Task: estimate the DFT-PBEsol result for the BaIr2P2 (1 0 1) surface (space group I4/mmm) (11.3 Å film).
Answer: average nearest-neighbour interatomic distance 2.490 Å, separation of the film's two opposite outermost atomic planes 10.47 Å and minimum atomic pair distance r_min 2.227 Å

Task: estimate the PBE+D3(BJ) result for a 2D sheet of WMoSe4 (space group C2/m) (2 layers).
Answer: average nearest-neighbour interatomic distance 2.530 Å, distance between the outermost atomic planes 9.753 Å and average interlayer spacing 6.391 Å

Task: estimate the DFT-PBE result for the VWSi4 (1 1 0) surface (space group C2/m) (8.9 Å film).
Answer: average nearest-neighbour interatomic distance 2.529 Å, separation of the film's two opposite outermost atomic planes 7.677 Å and minimum atomic pair distance r_min 2.480 Å

Task: estimate the DFT-PBEsol result for the Be3HgS2Se2 (11-20) surface (space group R3m) (3.6 Å film).
Answer: average nearest-neighbour interatomic distance 2.118 Å, separation of the film's two opposite outermost atomic planes 2.981 Å and minimum atomic pair distance r_min 1.996 Å

Q: What does DFT-PBEsol give for the (100) surface of TiIrO4 (space group Cmmm) (6.4 Å film)?
A: The average nearest-neighbour interatomic distance is 1.895 Å, the separation of the film's two opposite outermost atomic planes is 5.685 Å and the minimum atomic pair distance r_min is 1.840 Å.

Q: What does PBE+D3(BJ) give for a 2D sheet of VSe2 (space group P-3m1) (1 layer) (remark: not the ground state)?
A: The average nearest-neighbour interatomic distance is 2.480 Å, the distance between the outermost atomic planes is 3.186 Å and the a-axis length is 3.292 Å.

Task: estimate the DFT-r2SCAN result for the Na3As-type Na3Sb (0001) surface (9.5 Å film).
Answer: average nearest-neighbour interatomic distance 3.082 Å, separation of the film's two opposite outermost atomic planes 7.644 Å and minimum atomic pair distance r_min 3.074 Å

Q: What does DFT-PBEsol give for the SnGeSSe (11-20) surface (space group R3m) (8.0 Å film)?
A: The average nearest-neighbour interatomic distance is 2.527 Å, the separation of the film's two opposite outermost atomic planes is 6.125 Å and the minimum atomic pair distance r_min is 2.440 Å.

Q: What does DFT-PBE give for the NiPd (10-10) surface (space group P-3m1) (9.3 Å film)?
A: The average nearest-neighbour interatomic distance is 2.494 Å, the separation of the film's two opposite outermost atomic planes is 7.862 Å and the minimum atomic pair distance r_min is 2.406 Å.

Task: estimate the DFT (LDA) result for the (11-20) surface of ZrMoCN (space group P3m1) (4.5 Å film).
Answer: average nearest-neighbour interatomic distance 1.989 Å, separation of the film's two opposite outermost atomic planes 3.086 Å and minimum atomic pair distance r_min 1.914 Å

Task: estimate the DFT-PBEsol result for the OsSbSe (0 1 0) surface (space group P21/c) (12.6 Å film).
Answer: average nearest-neighbour interatomic distance 2.477 Å, separation of the film's two opposite outermost atomic planes 11.30 Å and minimum atomic pair distance r_min 2.334 Å

Q: What does DFT-PBEsol give for the (11-20) surface of In3AsSb2 (space group P3m1) (6.8 Å film)?
A: The average nearest-neighbour interatomic distance is 2.730 Å, the separation of the film's two opposite outermost atomic planes is 5.208 Å and the minimum atomic pair distance r_min is 2.618 Å.

Q: What does DFT-PBEsol give for the InAl2As2Sb (0 1 0) surface (space group Imm2) (4.2 Å film)?
A: The average nearest-neighbour interatomic distance is 2.491 Å, the separation of the film's two opposite outermost atomic planes is 3.388 Å and the minimum atomic pair distance r_min is 2.393 Å.

Q: What does DFT-PBE give for the (010) surface of PtPdSi2 (space group Pmc21) (12.2 Å film)?
A: The average nearest-neighbour interatomic distance is 2.423 Å, the separation of the film's two opposite outermost atomic planes is 10.95 Å and the minimum atomic pair distance r_min is 2.392 Å.

Q: What does DFT-PBEsol give for the WMoSi4 (0 0 1) surface (space group I41/amd) (15.6 Å film)?
A: The average nearest-neighbour interatomic distance is 2.561 Å, the separation of the film's two opposite outermost atomic planes is 14.17 Å and the minimum atomic pair distance r_min is 2.506 Å.

Q: What does DFT-PBEsol give for the InN (11-20) surface (8.8 Å film)?
A: The average nearest-neighbour interatomic distance is 2.110 Å, the separation of the film's two opposite outermost atomic planes is 7.154 Å and the minimum atomic pair distance r_min is 2.056 Å.

Q: What does DFT-PBEsol give for a 2D sheet of SnSi3H (with F for the outermost H)?
A: The average nearest-neighbour interatomic distance is 2.122 Å, the distance between the outermost atomic planes is 14.59 Å and the shortest interatomic distance between a substituted site and the remainder of the film is 1.609 Å.

Q: What does DFT-PBE give for the Cs2SnBr2I4 (1 1 0) surface (space group Imm2) (20.6 Å film)?
A: The average nearest-neighbour interatomic distance is 3.068 Å, the separation of the film's two opposite outermost atomic planes is 17.17 Å and the minimum atomic pair distance r_min is 2.658 Å.

Task: estimate the DFT-PBEsol result for the LiBaGaP2 (1 0 0) surface (space group I-4m2) (4.0 Å film).
Answer: average nearest-neighbour interatomic distance 2.460 Å, separation of the film's two opposite outermost atomic planes 5.950 Å and minimum atomic pair distance r_min 2.256 Å

Task: estimate the r²SCAN+D3(BJ) result for a 2D sheet of W3S3TeSe2 (space group Cm) (1 layer).
Answer: average nearest-neighbour interatomic distance 2.474 Å, distance between the outermost atomic planes 3.453 Å and a-axis length 5.664 Å

Task: estimate the DFT-PBEsol result for the Fe5Ni (0 1 0) surface (space group Cmmm) (5.9 Å film).
Answer: average nearest-neighbour interatomic distance 2.405 Å, separation of the film's two opposite outermost atomic planes 3.986 Å and minimum atomic pair distance r_min 2.357 Å

Task: estimate the DFT-PBEsol result for the (11-20) surface of NiFe (space group P-6m2) (3.7 Å film).
Answer: average nearest-neighbour interatomic distance 2.381 Å, separation of the film's two opposite outermost atomic planes 2.392 Å and minimum atomic pair distance r_min 2.340 Å

Task: estimate the DFT-PBEsol result for a (001) slab of HfO2 (about 8 Å thick, with V for the outermost Hf).
Answer: average nearest-neighbour interatomic distance 1.900 Å, distance between the outermost atomic planes 6.138 Å and shortest interatomic distance between a substituted site and the remainder of the film 1.788 Å

Q: What does PBE+D3(BJ) give for a 2D sheet of ZrSSe (space group P3m1) (4 layers)?
A: The average nearest-neighbour interatomic distance is 2.600 Å, the distance between the outermost atomic planes is 20.75 Å and the average interlayer spacing is 5.898 Å.

Task: estimate the PBE+D3(BJ) result for a 2D sheet of 2H-TaS2 (2 layers).
Answer: average nearest-neighbour interatomic distance 2.469 Å, distance between the outermost atomic planes 9.167 Å and average interlayer spacing 6.028 Å

Q: What does DFT-PBE give for the Hg3Zn2SeTe4 (0 1 0) surface (space group Cm) (6.7 Å film)?
A: The average nearest-neighbour interatomic distance is 2.645 Å, the separation of the film's two opposite outermost atomic planes is 5.086 Å and the minimum atomic pair distance r_min is 2.433 Å.

Task: estimate the DFT-PBEsol result for the NiAl6 (11-20) surface (space group R-3m) (7.1 Å film).
Answer: average nearest-neighbour interatomic distance 2.595 Å, separation of the film's two opposite outermost atomic planes 5.654 Å and minimum atomic pair distance r_min 2.319 Å

Task: estimate the DFT (LDA) result for the (100) surface of RuNi (space group C2/m) (12.5 Å film).
Answer: average nearest-neighbour interatomic distance 2.503 Å, separation of the film's two opposite outermost atomic planes 10.42 Å and minimum atomic pair distance r_min 2.499 Å

Q: What does DFT-PBEsol give for the tetragonal Pt2Si (1 0 1) surface (16.4 Å film)?
A: The average nearest-neighbour interatomic distance is 2.421 Å, the separation of the film's two opposite outermost atomic planes is 14.24 Å and the minimum atomic pair distance r_min is 2.362 Å.

Task: estimate the DFT-PBE result for the InScNBi (11-20) surface (space group P3m1) (3.6 Å film) (remark: doubtful: the cells may differ in a second way, such as a distortion that only some of them made, so their differences needn't come from the stated change).
Answer: average nearest-neighbour interatomic distance 2.383 Å, separation of the film's two opposite outermost atomic planes 2.499 Å and minimum atomic pair distance r_min 1.984 Å

Q: What does DFT-PBE give for a sheet of WRe2S6?
A: The average nearest-neighbour interatomic distance is 2.411 Å, the distance between the outermost atomic planes is 3.142 Å, the a-axis length is 5.501 Å and the mean nearest-neighbour (NN) distance of rhenium for a coordination number of 6 is 2.410 Å.

Q: What does DFT-PBE give for the face-centered tetragonal In (0 0 1) surface (9.2 Å film)?
A: The average nearest-neighbour interatomic distance is 3.379 Å and the separation of the film's two opposite outermost atomic planes is 7.050 Å.